Calculated properties

When the recoil ejection of AlF from the surface of F-modified Al(111) (4.8 F nm⁻² added to the bare surface) (kick along the outward normal to the group AlF as a whole with ligands that it shared with its neighbours, which has 8 Al-Al and 1 F-Al bonds to the surface and whose Al lies 4.36 Å below the highest atom, 0.83 nm² cell at 0 K) is calculated with r2SCAN, the mean Al-Al bond length between it and the surface before the kick is 2.89 Å, the initial length of the F–Al bond to the surface is 1.72 Å, the Al–F distance inside the group before the recoil kick is 2.03 Å, the Q_Bader(group) before recoil is -0.49 e, the Bader charge on the kicked Al atom before the kick is 0.43 e and the avg. Bader charge (bonded Al neighbors, pre-kick) is 0.35 e.